HSE06 predicts that Ga4GeSb2Te (space group I-42m) has a calculated smallest valence-to-conduction band separation at the same k-point of 0.91 eV and a calculated energy gap including spin-orbit interaction of 0.69 eV.

r²SCAN+U predicts that BaMnO2I (space group Cmcm) has a site magnetic moment (max.) of 3.24 Bohr magnetons, a J_s of 0.00 T and an energy of the lowest non-ferromagnetic order relative to the ferromagnetic state of -39 meV per magnetic atom.

phonons at Γ and the response to a field (r²SCAN+rVV10) predicts that Ca3Ga2P4 (space group C2/c, No. 15) has a static dielectric constant ε_s (AMSET input) of 17.8 and a ħω_po of 34 meV.

r²SCAN+rVV10 predicts that NbSe4 (space group P-1, No. 2) has a total magnetic moment per atom of 0.00 Bohr magnetons per atom.